ScCu4In (F-43m) by MS-PBEl → N(E) within ~0.2 eV of E<sub>F</sub> 0.102 states/eV per atom
C<sub>3</sub>InNSi<sub>3</sub> (Pm) by DFT-LDA → conduction-band effective mass 0.44 m_0
AcLuS<sub>3</sub> (Cmcm) by PET-MAD-S 1.6 (machine-learned potential) → E<sub>f</sub> -2.5 eV atom⁻¹
GeSn<sub>2</sub> (P3m1), +4.5% [0001] uniaxial strain by HSE06 hybrid DFT → V/N 32 A^3/atom